We ran DFT (PBEsol) on NbNi2Fe in P4/mmm, tetragonal and found that its net magnetic moment μ is 0.5 μ_B/atom.